Simulation summary

Calculations on FrCsAgGaCl6 (F-43m) with GGA-PBEsol yield an E_form of -1.40 eV per atom.

With r²SCAN, we obtain for Ir6NbW (P-6m2) an E_form of -0.53 eV per atom.

Calculations on PbCd4Te2Se3 (Cm) with GAM yield an E_form of -0.43 eV per atom.

With HSE, we obtain for ordered Hf0.5Ti0.5Se2 (Pmn21) (remark: doubtful: it includes the strain energy of another functional's geometry) an E_form of -1.19 eV per atom.

With HSE, we obtain for NaGeP (P63mc) an E_form of -0.31 eV per atom.

With GGA-PBEsol, we obtain for LiPbRhTi (F-43m) an E_form of -0.44 eV per atom.

With GGA-PBEsol, we obtain for B2BaO5Sr (P1) an E_form of -2.84 eV per atom.

Calculations on Hg3S2Se (P63mc) with GGA-PBEsol yield an E_form of -0.19 eV per atom.

With LDA, we obtain for Mg4SSe3 (Pmmm) (remark: doubtful: it includes the strain energy of another functional's geometry) an E_form of -1.29 eV per atom.

With SevenNet-l3i5+D3(BJ) (machine-learned potential), we obtain for ordered GeS0.5Se1.5 (Cm) (remark: doubtful: it relaxed to a cell whose proportions differ from the given one's by over 8%) an E_form of -0.24 eV per atom.

Calculations on HfS2Te2Zr (P3m1) with optPBE-vdW yield an E_form of -1.30 eV per atom.

With MACE-MPA-0 (machine-learned potential), we obtain for TiSi2S6 (P-31m) an E_form of -0.55 eV per atom.